Simulation summary

HSE12 predicts that a slab model of the (001) surface of AgBS₂ (about 9 Å thick (on the ordered crystal's own axes)) has a CBM depth below vacuum of 3.75 eV.
DFT (r2SCAN) gives an orthorhombic InAgSe₂(1 0 0) slab (7.3 Å film) a CBM depth below vacuum of 4.46 eV.